DFT results

With DFT-HSE06, we obtain for AsSeO [No. 139] a volume of 16.2 Å³ per atom.